{"compound": "Hf0.5Zr0.5O2 on SiO2/Si(001)", "system": "O atom (bonded to 1 H at 0.97 Å, 1 Si at 1.68 Å and 1 Zr at 2.36 Å; bonded to the added H; 0.3 Å into the amorphous Hf0.5Zr0.5O2 from the SiO2/Hf0.5Zr0.5O2 interface nearest the channel's lower face) at interstitial H (charge +1; 1.0 Å into the amorphous Hf0.5Zr0.5O2 from the SiO2/Hf0.5Zr0.5O2 interface nearest the channel's lower face) in a stack", "method": "DFT-HSE06", "remark": "one small model of the interface", "intrinsic-atomic-orbital (IAO) charge of O (ground state) [e]": -0.81}
{"compound": "amorphous ZrO2/amorphous SiO2 heterostructure", "system": "O atom (bonded to 2 Si at 1.70 to 1.73 Å and 1 Zr at 2.31 Å; 3.8 Å from the defect's centre; 0.2 Å into the amorphous ZrO2 from the interface) at an O vacancy (charge +2; 3.1 Å into the amorphous SiO2 from the interface) in a stack", "method": "DFT-HSE06", "remark": "one small model of the interface", "intrinsic-atomic-orbital (IAO) charge of O (ground state) [e]": -0.90}
{"compound": "orthorhombic Hf0.5Zr0.5O2(100) film on an amorphous SiO2 substrate", "system": "O atom (bonded to 1 Si at 1.58 Å and 1 Hf at 2.00 Å with an angle of 125°; 3.7 Å from the defect's centre; 0.7 Å into the amorphous SiO2 from the interface) at an O vacancy with added 2 F (charge 0; 0.7 Å into the orthorhombic Hf0.5Zr0.5O2 from the interface) in a stack", "method": "DFT-HSE06", "remark": "one small model of the interface; the alloy is an ordered stand-in", "intrinsic-atomic-orbital (IAO) charge of O (ground state) [e]": -0.85}
{"compound": "amorphous Al2O3/amorphous In3GaZn2O8 heterostructure", "system": "O atom (bonded to 1 Al at 1.73 Å, 1 Zn at 1.94 Å and 1 In at 2.06 Å; 2.8 Å from the defect's centre; 0.2 Å into the amorphous In3GaZn2O8 from the interface) at an O vacancy with added H (charge +1; 0.8 Å into the amorphous In3GaZn2O8 from the interface) in a stack", "method": "DFT-HSE06", "remark": "one small model of the interface", "intrinsic-atomic-orbital (IAO) charge of O (ground state) [e]": -0.99}
{"compound": "Al2O3 on cation-terminated In0.5Ga0.5As(001)", "system": "added O atom (bonded to 1 H at 0.96 Å and 1 Ga at 1.83 Å with an angle of 110°; 0.3 Å into the amorphous Al2O3 from the interface) at a Ga dangling bond (backed by two As and one O) with added OH (charge 0; 0.2 Å into the amorphous Al2O3 from the interface) in a stack", "method": "DFT-HSE06", "remark": "one small model of the interface; the alloy is an ordered stand-in", "intrinsic-atomic-orbital (IAO) charge of O (ground state) [e]": -0.79}
{"compound": "a-HfO2-coated WS2 monolayer", "system": "O atom (bonded to 3 Hf at 1.97 to 2.20 Å; 2.1 Å from the defect's centre; 3.3 Å into the amorphous HfO2 from the interface) at an O vacancy (charge 0; 4.2 Å into the amorphous HfO2 from the interface) in a stack", "method": "HSE06 on HSE06+D3(BJ) geometries", "remark": "one small model of the interface", "intrinsic-atomic-orbital (IAO) charge of O (ground state) [e]": -0.74}
{"compound": "N-incorporated SiO2 on the polar surfaces of 4H-SiC", "system": "O atom (bonded to 2 Si at 1.61 to 1.63 Å with an angle of 171°; 2.7 Å from the defect's centre; 1.4 Å into the amorphous SiO2 from the interface at the C face (000-1) of 4H-SiC) at a C dangling bond (backed by three Si) with added F (charge 0; 0.2 Å into the 4H-SiC from the interface at the C face (000-1) of 4H-SiC) in a stack", "method": "DFT-HSE06", "remark": "one small model of the interface", "intrinsic-atomic-orbital (IAO) charge of O (ground state) [e]": -0.91}
{"compound": "amorphous Al2O3/amorphous InGaZnO4 heterostructure", "system": "O atom (bonded to 1 H at 1.02 Å and 1 N at 1.36 Å with an angle of 106°; bonded to the added H and N; 3.6 Å into the amorphous InGaZnO4 from the interface) at N on O's site with added H (charge +5; spin moment 1 μB; 3.7 Å into the amorphous InGaZnO4 from the interface) in a stack", "method": "DFT-HSE06", "remark": "one small model of the interface; includes a wider rearrangement of the stack; an unsure alignment; atoms move off their sites", "intrinsic-atomic-orbital (IAO) charge of O (ground state) [e]": -0.41}
{"compound": "SiO2/Si(110)", "system": "O atom (bonded to 2 Si at 1.64 to 1.67 Å with an angle of 141°; 2.6 Å from the defect's centre; 0.4 Å into the Si from the interface) at a Si vacancy (charge 0; 2.9 Å into the Si from the interface) in a stack", "method": "DFT-HSE06", "remark": "one small model of the interface", "intrinsic-atomic-orbital (IAO) charge of O (ground state) [e]": -0.90}
{"compound": "(001)-oriented monoclinic HfO2 on amorphous SiO2", "system": "O atom (bonded to 1 Si at 1.62 Å and 2 Hf at 2.08 to 2.52 Å; 2.8 Å from the defect's centre; 0.2 Å into the monoclinic HfO2 from the interface) at an O vacancy (charge -1; spin moment 1 μB; 0.6 Å into the amorphous SiO2 from the interface) in a stack", "method": "DFT-HSE06", "remark": "one small model of the interface", "intrinsic-atomic-orbital (IAO) charge of O (ground state) [e]": -0.88}
{"compound": "HfO2/SiO2 on Si0.5Ge0.5(001) strained to Si", "system": "O atom (bonded to 2 Si at 1.61 to 1.70 Å with an angle of 161°; 1.7 Å from the defect's centre; at the Si0.5Ge0.5/SiO2 interface at the channel's lower face) at a Si dangling bond (backed by one Ge, one O and one Si) (charge -1; at the Si0.5Ge0.5/SiO2 interface at the channel's lower face) in a stack", "method": "DFT-HSE06", "remark": "one small model of the interface; the alloy is an ordered stand-in", "intrinsic-atomic-orbital (IAO) charge of O (ground state) [e]": -0.90}
{"compound": "amorphous HfO2/amorphous InGaZn4O7 heterostructure", "system": "O atom (bonded to 3 Zn at 1.97 to 2.00 Å and 1 In at 2.27 Å; 4.6 Å from the defect's centre; 3.3 Å into the amorphous InGaZn4O7 from the interface) at an O vacancy with added N (charge +1; 0.2 Å into the amorphous HfO2 from the interface) in a stack", "method": "DFT-HSE06", "remark": "one small model of the interface", "intrinsic-atomic-orbital (IAO) charge of O (ground state) [e]": -1.25}
{"compound": "a-HfO2-coated WSe2 monolayer", "system": "O atom (bonded to 3 Hf at 1.98 to 2.24 Å; 2.0 Å from the defect's centre; 1.4 Å into the amorphous HfO2 from the interface) at an O vacancy (charge +2; 1.5 Å into the amorphous HfO2 from the interface) in a stack", "method": "HSE06 on HSE06+D3(BJ) geometries", "remark": "one small model of the interface; includes a wider rearrangement of the stack", "intrinsic-atomic-orbital (IAO) charge of O (ground state) [e]": -0.78}
{"compound": "Al2O3/Ge(001)", "system": "O atom (bonded to 2 Al at 1.87 to 1.90 Å and 1 Ge at 1.91 Å; 3.4 Å from the defect's centre; 1.3 Å into the amorphous Al2O3 from the interface) at a Ge dangling bond (backed by three Ge) with N in place of the Ge (charge -1; spin moment 1 μB; 1.1 Å into the Ge from the interface) in a stack", "method": "DFT-HSE06", "remark": "one small model of the interface", "intrinsic-atomic-orbital (IAO) charge of O (ground state) [e]": -0.85}
{"compound": "amorphous HfO2 on amorphous InGaZnO4", "system": "O atom (bonded to 1 In at 2.07 Å, 1 Hf at 2.07 Å and 2 Zn at 2.18 to 2.25 Å; bonded to the added Hf; 2.5 Å into the amorphous InGaZnO4 from the interface) at Hf on Ga's site with added H (charge +2; 2.3 Å into the amorphous InGaZnO4 from the interface) in a stack", "method": "DFT-HSE06", "remark": "one small model of the interface; includes a wider rearrangement of the stack", "intrinsic-atomic-orbital (IAO) charge of O (ground state) [e]": -0.98}
{"compound": "HfO2/SiO2 on Si(001)", "system": "O atom (bonded to 1 Si at 1.55 Å and 1 Hf at 1.98 Å with an angle of 154°; 2.3 Å from the defect's centre; 0.1 Å into the amorphous SiO2 from the SiO2/HfO2 interface nearest the channel's upper face) at an O vacancy (charge +2; 0.1 Å into the amorphous HfO2 from the SiO2/HfO2 interface nearest the channel's upper face) in a stack", "method": "DFT-HSE06", "remark": "one small model of the interface; includes a wider rearrangement of the stack; atoms move off their sites", "intrinsic-atomic-orbital (IAO) charge of O (ground state) [e]": -0.86}
{"compound": "Al2O3 on GaSb(001) with Ga termination", "system": "O atom (bonded to 2 Al at 1.69 Å with an angle of 123°; 2.5 Å into the amorphous Al2O3 from the interface) in a stack", "method": "DFT-HSE06", "remark": "one small model of the interface", "intrinsic-atomic-orbital (IAO) charge of O (ground state) [e]": -0.96}
{"compound": "SiO2/Si0.5Ge0.5(001) stack with the Si0.5Ge0.5 coherently strained to silicon", "system": "O atom (bonded to 2 Si at 1.63 to 1.64 Å with an angle of 134°; 4.0 Å from the defect's centre; 2.6 Å into the amorphous SiO2 from the interface) at an O vacancy (charge 0; 5.6 Å into the amorphous SiO2 from the interface) in a stack", "method": "DFT-HSE06", "remark": "one small model of the interface; the alloy is an ordered stand-in", "intrinsic-atomic-orbital (IAO) charge of O (ground state) [e]": -0.92}
{"compound": "amorphous Al2O3/amorphous SiO2 heterostructure", "system": "O atom (bonded to 2 Si at 1.62 to 1.63 Å with an angle of 136°; 4.8 Å from the defect's centre; 2.6 Å into the amorphous SiO2 from the interface) at an O vacancy (charge 0; 4.8 Å into the amorphous SiO2 from the interface) in a stack", "method": "DFT-HSE06", "remark": "one small model of the interface", "intrinsic-atomic-orbital (IAO) charge of O (ground state) [e]": -0.91}